Tb3PSe2 in Immm | r²SCAN | enthalpy of formation: -2.1 eV atom⁻¹
ordered In0.5Ga0.5Te in Cm | HSE06+D3 | calculated Eg^dir: 1.34 eV | density ρ: 5.94 g/cm³ | signed distance to the hull of all other phases (positive above): 14 meV per atom
ZnBe2O3 in Imm2 | r²SCAN | cell volume per atom: 8 Å3/atom
Sc3TeSe in P63mc | r²SCAN | density ρ: 4.76 g/cm³ | signed distance to the hull of all other phases (positive above): 87 meV per atom | cohesion energy: 4.57 eV atom⁻¹ | DOS at the Fermi level: 0.66 per eV per atom
open-framework Si (Si24) in Cmcm | r²SCAN | κph,a (300 K, r2SCAN BTE): 92.00 W/mK | lattice thermal conductivity along the b axis at 300 K (BTE, r2SCAN): 65.42 W/mK | κL along c at 300 K (r2SCAN-BTE): 35.68 W/mK | phonon mean-free-path at a normalised accumulated thermal conductivity of 0.5 at 300 K (Peierls–Boltzmann equation, r²SCAN): 308.7 nm | average LTC at 300 K excluding isotope scattering, from r2SCAN Boltzmann transport calculations: 67.08 W/mK | four-phonon scattering rate of heat-carrying phonons normalized to their total rate at 300 K (Boltzmann equation, r2SCAN functional): 7.0 %; vs experiment: Si (Fd-3m): thermal conductivity = 150 W/(m K) (bulk)
AlGeO3 in P-31m, carriers: both | HSE06 | HSE06 conduction-band effective mass in the light-mass direction: 0.35 m_e | HSE06 conduction-band effective mass in the heavy-mass direction: 0.49 m_e | assured m*_DOS,e (HSE06): 0.43 m_e | HSE06 Fermi surface complexity factor for electrons: 1 | assured electron complexity factor (HSE06): 1 | minimum vertical separation between the two lowest conduction bands near the CBM (HSE06): 2.16 eV
YMg3Zr4 in P4mm | r²SCAN | enthalpy of formation: 0.0 eV atom⁻¹
TlSr6Ag3Te14(20-21) surface in P63/mcm | r2SCAN+rVV10 (remark: may be polar) | surface energy: 0.5 J/m2
Co3RuB5 in Cmcm, gap: HSE06, wavelength: 248, period: 100, width: 30, height: 150 | r2SCAN, with independent particles | n_film(248 nm): 2.55 | imaginary refractive index k of the film at 248 nm: 1.85
CdTi3Sn2W3O18 in P-1 | r²SCAN | enthalpy of formation: -2.4 eV atom⁻¹
Ba2TiTa2WO12 in P3 | r2SCANh | enthalpy of formation: -3.1 eV atom⁻¹
ordered In0.5Al0.5N in Pna21 | r2SCAN+rVV10 | bulk modulus: 177 GPa
NaScS2 in R-3m | G0W0 from r2SCAN | calculated lowest direct G₀W₀ quasiparticle gap including SOC: 4.35 eV | calculated G₀W₀+SOC gap difference Eg(direct) − Eg(fundamental): 0.95 eV
PdGe3O8 in Cmmm, temperature: 300 | r²SCAN | r2SCAN-BTE phonon thermal conductivity at 300 K, maximised over all directions: 52.75 W/mK | average LTC at 300 K excluding isotope scattering, from r2SCAN Boltzmann transport calculations: 41.40 W/mK | four-phonon scattering rate of heat-carrying phonons normalized to their total rate at 300 K (Boltzmann equation, r2SCAN functional): 4.0 % | phonon mean-free-path at a normalised accumulated thermal conductivity of 0.5 at 300 K (Peierls–Boltzmann equation, r²SCAN): 74.7 nm | κph,a (300 K, r2SCAN BTE): 31.02 W/mK | lattice thermal conductivity along the b axis at 300 K (BTE, r2SCAN): 33.82 W/mK
AcGaN2 in P3121 | the Wannier-Mott model (on r2SCAN's masses and permittivity) (remark: by the Wannier-Mott model) | calculated excitonic binding energy entering the optical bandgap: 0.09 eV
AlCrZr12N16(001) surface in P4/mmm | PBEsol | surface energy: 1.5 J/m2